monoclinic CdCu2S3SeSi (No. 8) | TASK | calculated difference between the minimum direct gap and the fundamental gap with the TASK functional: 0.00 eV